HSE06 hybrid DFT gives potassium hexafluoroosmate(V) (KOsF6) in R-3 a net magnetic moment μ of 0.38 μB per atom.
HSE06 hybrid DFT gives SnPb5Se5Te in P2/m (at 3 GPa) (remark: doubtful: the gap is so narrow that the bands may be crossed or inverted) a calculated energy band gap of 0.13 eV.
r2SCAN meta-GGA gives Nb2Ta6Sc in P-3m1 (+1% uniaxial strain along [11-20]) a cell volume per atom of 18.6 Å³/atom.
r2SCAN meta-GGA gives Pb5S2Se2Te in C2/m (-0.75% uniaxial strain along [010]) an E(ε) − E(0) of 0.675 meV/atom and a σ (uniaxial, tension positive) of -0.951 GPa.
r2SCAN meta-GGA gives SnTaZrTe6 in Cm a calculated energy band gap of 0.00 eV.
rev-vdW-DF2 predicts that C18H10Cl2 in P-1 has a hole conductivity effective mass (directional harmonic mean) of 3.245 mₑ.
DFT (PBEsol) gives Cu4Rh5 in I4/mmm an electronic DOS in a window of about ±0.2 eV centered on the Fermi energy of 1.528 states/eV per atom.
WC gives CaBa2N2 in I4/mmm (remark: doubtful: it includes the strain energy of another functional's geometry) a heat of formation of -0.33 eV/atom.